Calculated properties

Crystal & System & Functional & Remark & Barrier out of a deeper well on the path [meV per 5-atom cell] \\
\hline
monolayer α-In$_{2}$Se$_{3}$ & coherent single-domain switching under -4% biaxial strain, lattice vectors fixed & GGA-PBEsol & not checked against measurements; rough & 115 \\
In$_{2}$S$_{3}$ (monolayer, structure type α-In$_{2}$Se$_{3}$) & uniform polarization reversal at fixed lattice & GGA-PBEsol & not checked against measurements; rough & 57 \\